Calculated properties

At the transition-state theory on r2SCAN+rVV10 level, an isolated Ir adatom at an Al-alloyed B-type step edge on Ir(111) (Al in alternate edge sites) (remark: this method missed its lab check on barriers; the adatom is metastable, as it's lower once it enters or rearranges the surface; the added element's arrangement is assumed) shows a k_terrace per path for hopping (T = 25 °C) of 1.4e+07 s⁻¹, a k_terrace per path for hopping (T = 100 °C) of 1.5e+08 s⁻¹, a k_terrace per path for hopping (T = 250 °C) of 2.4e+09 s⁻¹ and a k_terrace per path for hopping (T = 400 °C) of 1.1e+10 s⁻¹. At the r2SCAN-D4/SMD//B3LYP-D4 level, F⁻ attack on a Si(GeH₃)F₂-GeH₃ cluster representing SiGe with Si–Ge bond rupture in aqueous medium (3 additional explicit water molecules, 1 M etchant, associative mechanism) (remark: this method missed its lab check; no saddle was found, so a constrained structure stands in for it; in ωB97M-V/SMD it lies below a neighboring minimum, so is no barrier from that side) shows a ΔG(TS3, Si–O formation) vs. separated reactants at 25 °C of 26.0 kJ/mol. At the PBEsol + Boltzmann transport level, fluorite AuAl2(110) under a thin melt-quenched TiN layer (layer coverage 44 nm⁻², mean over 2 configurations, surface supercell area 153 Å²) (remark: the same calculation in r2SCAN missed its lab check on pure metals; a learned potential made the layer; the bare face reconstructs in this cell; so thin a layer can crystallize, which makes the result depend on the cell) shows a degree of diffuse electron scattering, 1 - p (0 when purely specular) of 0.926, an excess resistivity × film thickness per surface, thick-film limit, mean over current directions of 16.27 μΩ cm nm, a (ρ − ρ_bulk)·d per surface of a thick film, current parallel to [11̄0] of 16.18 μΩ cm nm and a (ρ − ρ_bulk)·d per surface of a thick film, current parallel to [001] of 16.35 μΩ cm nm. At the HSE06 on r2SCAN geometries level, a Zn atom (neighbours O at 1.91, 1.95 and 1.96 Å; H at 1.73 Å; nearest metal Zn at 2.97 Å; 1.73 Å from the defect) at interstitial H (charge 0; as H on metal; nearest metals Zn at 1.7 Å, Zn at 1.7 Å, Zn at 2.4 Å, Zn at 2.7 Å and Zn at 2.8 Å) in amorphous In-Zn-O with In:Zn = 1:5 (remark: a learned potential made the glass; this form is never the stable one in HSE06) shows a s-channel spin population in the atom's projector augmented-wave sphere of -0.007 electrons, a p component of the local spin magnetization in the PAW sphere of 0.017 electrons and an atomic d spin population ρ_d within the PAW radius of 0.046 electrons. According to RPBE on rescaled rev-vdW-DF2 geometries, the Si-terminated PtSi(011) slab with Zn substituted at one Si site 3.1 Å below the surface (cell edges b₀ < a₀ < c₀) (remark: the same calculation in rev-vdW-DF2 missed its lab check on pure metals) has a formation energy of substitutional Zn on the Si site (referenced to the elemental solids) of -0.01 eV and an energy of segregation from the corresponding site 5.1 Å deep to this site (negative if favorable) of 0.06 eV. According to r2SCAN-D4//ωB97X-D3(BJ), gaseous Ta(NEtMe) (name: (ethylmethylamido)tantalum) (remark: the singlet is spin-contaminated, so the true gap is probably about twice this) has a ΔE(triplet → singlet) excluding zero-point energy of 0.31 eV. According to DFT-r2SCAN, a Ga atom (bonded to 4 O; 3.72 Å from the defect) at an O vacancy holding two H (charge +2; as one H on metal and a hydroxyl; the missing O was bonded to 2 In and 1 Ga; nearest metals Ga at 1.8 Å, In at 2.1 Å, In at 3.0 Å, Ga at 3.7 Å and Ga at 3.7 Å) in amorphous-phase InGaZnO₄ (remark: not checked against measurements; a learned potential made the glass; without the cell's charged background, about 0.2 eV higher per unit of positive charge; with the core hole its sign may differ) has an initial-state Ga 1s core-level binding energy shift relative to the Ga average in the defect-free film of -0.44 eV and an initial-state Ga 1s core-level binding energy shift relative to the same atom in the defect-free structure of 0.01 eV. At the r2SCAN + transition-state theory with r2SCAN vibrations level, PdAl (P213) (0.2 at.% excess Pd) (remark: this method missed its lab check on diffusion in compounds) shows an E_a of the net-transport (non-tracer) diffusivity of Al at 300 °C of 1.99 eV, a log₁₀ of the Al diffusivity for net mass transport (not the tracer diffusivity) in cm²/s at 100 °C of -29.6, a log₁₀ of the Al diffusivity for net mass transport (not the tracer diffusivity) in cm²/s at 300 °C of -20.3, a log₁₀ of the Al diffusivity for net mass transport (not the tracer diffusivity) in cm²/s at 400 °C of -17.7, a frequency factor D_0 for net Al transport (not the tracer value) of 0.002 cm²/s and a V_a of D_Al (net-transport diffusivity, not tracer) of 0.88 atomic volumes. At the r2SCAN+rVV10 level, Hf(NEtMe)4 adsorbed on Si(100)-(2×1), with one H on each dimer atom (coverage 0.42 × 10¹⁴ cm⁻², molecular state) shows an E_def(surface) of 0.01 eV, an adsorbate strain energy (distortion/interaction analysis) of 0.04 eV, an interaction energy of adsorbate and substrate frozen in their adsorbed geometries of -0.76 eV and an adsorption energy contribution from nonlocal vdW correlation of -0.60 eV. At the a collision-limit estimate on CCSD(T)//PBE0-D3(BJ) level, the gas-phase reaction Be(OMe)2 → Be(OMe) + OMe (remark: not checked against measurements) shows a log10(k∞,max/s⁻¹) at 200 °C of -39.8, a log10(k∞,max/s⁻¹) at 300 °C of -29.9 and a log10(k∞,max/s⁻¹) at 400 °C of -22.8. At the DD-PBE0 on HSE06 geometries level, interstitial H in C (Fd-3m) (charge 0, spin 1/2, about D3d symmetry, nucleus: H with 2 C at 1.13 Å, part of the defect, 1.13 Å from the atom with the most spin) shows a ¹H Fermi contact coupling of -105 MHz, a ¹H anisotropic hyperfine constant b (A∥ = a + 2b) of 76.6 MHz and a local spin population from Voronoi analysis of 0.113 electrons. According to HSE06-D3(BJ)//r2SCAN+rVV10, the reaction H* + H* → H2(g) (recombinative desorption) with one atom from each of two neighbouring top atoms that aren't dimerised (SiH-H and SiH-H) on H-covered Ge(001)-2×1, with its top layer of Si (2.56 nm² supercell) (remark: r2SCAN+rVV10 missed its lab check on barriers; a lower path may exist) has an activation barrier of 2.69 eV and an E_b,rev referenced to the adsorbed products of 2.44 eV. At the LAK on r2SCAN geometries level, an O atom (bonded to 2 In and 1 Ga at 1.85 to 2.19 Å) in a-In–Ga–Zn–O with cation ratio In:Ga:Zn = 4:1:1 (defect-free, melt-quenched sample 2) (remark: such values missed their lab check; a learned potential made the glass) shows an electric quadrupole coupling constant C_Q of the O-17 nucleus of 4.10 MHz. At the scalar-relativistic MP2 level, an isolated neutral F–F atom pair (lowest electronic state found, relative to the separated-atom limit) (remark: not checked against measurements) shows an interatomic potential at 0.3 Å of 862.3 eV, an interatomic potential at 0.35 Å of 597.2 eV, an interatomic potential at 0.4 Å of 418.5 eV, an interatomic potential at 0.5 Å of 211.5 eV, an interatomic potential at 0.6 Å of 109.3 eV and an interatomic potential at 0.7 Å of 56.30 eV. At the r2SCAN+rVV10 level, a C atom (in a molecule with no bond to the surface; bonded to 3 H and Hf; C-Hf 2.24 Å) of intact adsorbed HfCp2Me2 on amorphous SiO2 with 4.1 OH per nm² (coverage 0.69 per nm²) (remark: one small patch, and a learned potential made the glass; the surface is metastable, as it has a lower form) shows a shortest C-H bond distance of 1.09 Å, a length of the longest carbon–hydrogen bond of 1.10 Å and a perpendicular height above the outermost heavy atom of the adsorbate-free substrate of -1.2 Å. According to ωB97X-D3(BJ), gaseous B(SH)3 (name: tris(sulfanyl)borane) has a zero-point energy of 0.936 eV, a lowest harmonic frequency of 214 1/cm and a maximum harmonic vibrational wavenumber of 2751 1/cm. At the HISS level, oxygen vacancy near the a-HfO₂/a-InGa₃Zn₂O₈ interface (a-InGa₃Zn₂O₈ side, 4.1 Å from interface 1, local coordination 1 Ga + 2 In) (remark: one site in one model; shallow levels aren't counted; a nearby site is lower; a lower structure may be missing) shows a q(E_F = E_VBM), a-InGa₃Zn₂O₈ of 2 e and a defect charge state with the Fermi level at the conduction band edge of amorphous InGa₃Zn₂O₈ of 0.00 e. At the DFT-r2SCAN level, Na_Ga in zinc-blende gallium(III) arsenide (net charge -2 e) shows a Na self-force constant (same in all directions) of 5.6 eV/Å². According to DFT-PBEsol, Rh₅B₄ (P6₃/mmc) (crystal structure from r2SCAN) has a (ρ₀λ)_a, constant mean free path of 16.3 ×10⁻¹⁶ Ω m², a c-axis ρ₀λ figure of merit in the constant-mean-free-path approximation of 14.4 ×10⁻¹⁶ Ω m² and a ρλ (constant λ, from direction-averaged σ) of 15.6 ×10⁻¹⁶ Ω m². At the LAK on r2SCAN geometries level, Si (Fd-3m) with C on 0.463% of the Si sites (2.3×10²⁰ cm⁻³) (periodic array of neutral dopants, at the undoped r2SCAN lattice, no spin-orbit coupling) (remark: not checked against measurements) shows a zone-folding-corrected conduction-band group velocity relative to the undoped band's, at the Fermi level that one electron per dopant would give of 0.98, a Bloch spectral weight of the unfolded CB where E_F would lie if each dopant donated one electron of 97 %, a C-projected weight of the conduction band at the E_F expected for one electron per dopant of 0.9 % and a wavefunction weight of the undoped conduction band on the replaced atom, at the nominal Fermi level for one electron per impurity atom of 0.5 %. At the transition-state theory on rev-vdW-DF2//r2SCAN+rVV10 level, (cyclopentadienyl)trimethoxohafnium adsorbed on a full inhibitor layer of acetylacetone (enol) (bound by Hacac → C5H7O2* + ½ H2; 2.7 per nm²), less one molecule per cell, on bare W(110) (1.48 nm² cell, gas at 10 Pa) (remark: not checked against measurements; with estimated vibrations) shows a log10(θ) at adsorption-desorption equilibrium for the intact molecule, 250 °C, reactions ignored of -0.9. According to DFT-r2SCAN, Pd₈In₂Se (P4/mmm) (crystal structure from r2SCAN) has a ⟨v_F⟩ of 5.03 ×10⁵ m/s. At the RPBE//r2SCAN+rVV10 level, the removal of one surface atom as AlCl3(g) on AlN(0001) with every outermost Al singly capped (NH₂:NH₃ = 3:1), following NH₂ → Cl ligand exchange at 9.0 nm⁻² (1.00 nm² supercell) (remark: not checked against measurements; an upper bound; the polar slab has an unscreened field) shows an E_removal (easiest site found, any ligands from the surface) of 1.72 eV. According to DFT-r2SCAN, an O atom (bonded to 2 In and 2 Zn; 2.92 Å from the defect) at an O vacancy holding two H (charge +2; as one H on metal and a hydroxyl; the missing O was bonded to 1 In and 3 Zn; nearest metals Zn at 1.8 Å, In at 2.0 Å, Zn at 2.4 Å, Zn at 2.4 Å and In at 3.6 Å) in a-In–Ga–Zn–O with cation ratio In:Ga:Zn = 5:1:6 (remark: not checked against measurements; a learned potential made the glass; includes a lasting rearrangement of the glass; without the cell's charged background, about 0.2 eV higher per unit of positive charge; with the core hole its sign may differ) has an initial-state O 1s core-level binding energy shift relative to the O average in the defect-free film of -0.06 eV and an initial-state O 1s core-level binding energy shift relative to the same atom in the defect-free structure of 0.10 eV.